orthorhombic ordered GaP0.4As0.6 (Imm2, orthorhombic), (100)-oriented surface, slab thickness = 7.9 Å by PBEsol → mean distance to the nearest neighbour 2.367 Å, distance between the film's outermost nuclei 6.535 Å, shortest distance between two atoms 2.325 Å
hexagonal Sn3Zn2O8 (P63mc, hexagonal) by PBEsol → lattice constant a 6.268 Å, lattice constant c 9.302 Å
triclinic Te4Se5 (P1, triclinic) by r2SCAN → mean electron mass 0.17 electron masses
SnGe2N4 (P21/m), (010) surface, 6.4 Å film by PBE → electron affinity 5.4 eV
hexagonal GaP, (11-20)-oriented surface, slab thickness = 3.9 Å by PBE → electron affinity 3.8 eV [expt.: GaP (cubic, F-43m): electron affinity = 4 eV]
WAs2 (C2/m), (100) surface, 8.0 Å film by PBE → surface energy 1.1 J/m²
trigonal Si3CGe2 (P3m1, trigonal), (11-20)-oriented surface, slab thickness = 7.3 Å by PBEsol → mean distance to the nearest neighbour 2.142 Å, distance between the film's outermost nuclei 6.832 Å, shortest distance between two atoms 1.823 Å
Li2GeO3 (Cmc21), (100) surface, 14.5 Å film by PBEsol → electron affinity 2.3 eV